Simulation summary

DFT-r2SCAN run on orthorhombic Ti3VSi2Ge2 [Pmmm, no. 47] finished: lattice constant a = 3.580 Å, lattice constant b = 4.432 Å, lattice constant c = 7.464 Å